Simulation summary

Task: estimate the PBEsol+D3 result for rutile-type magnesium fluoride (under uniaxial strain of +0.8% in the [110] direction).
Answer: electron effective mass 0.52 electron masses

Task: estimate the r2SCAN result for Sr3HfTi2O9 (P4/mmm) (-2.4% uniaxial strain along [001]).
Answer: electron effective mass 0.68 electron masses

Task: estimate the r2SCAN result for Mg2SnSiO6 (R3) (-1.5% (0001) biaxial strain).
Answer: electron effective mass 0.41 electron masses

Task: estimate the LDA (VWN) result for Hg2ClI (I4mm).
Answer: electron effective mass 0.32 electron masses

Q: What does WC give for chalcopyrite MgSnAs2?
A: The electron effective mass is 0.04 electron masses.

Q: What does rev-vdW-DF2 give for SbBN2 (P-3m1) (under uniaxial strain of +1.5% in the [0001] direction) (remark: doubtful)?
A: The electron effective mass is 0.57 electron masses.

Task: estimate the LDA result for wurtzite GaP (P63mc).
Answer: electron effective mass 0.17 electron masses
In the lab, GaP (zincblende, F-43m) shows an electron mass of 0.35 m_e (X minimum).

Task: estimate the vdW-DF-cx result for cubic barium zirconate (Pm-3m) (under uniaxial strain of -0.8% in the [110] direction).
Answer: electron effective mass 0.48 electron masses

Q: What does PBE give for rh-indium oxide (+3.6% (0001) biaxial strain)?
A: The electron effective mass is 0.10 electron masses.
When unstrained In2O3 (cubic, Ia-3) is measured, the electron mass is 0.3 m_e.

Task: estimate the LDA result for RbAu2Br3 (Cmcm).
Answer: electron effective mass 0.42 electron masses

Q: What does PBE give for Sr2ZrSnO6 (I4/m) (+2% (110) biaxial strain) (remark: doubtful)?
A: The electron effective mass is 0.46 electron masses.

Task: estimate the PBE result for Lu4InNbO10 (Cc).
Answer: electron effective mass 0.50 electron masses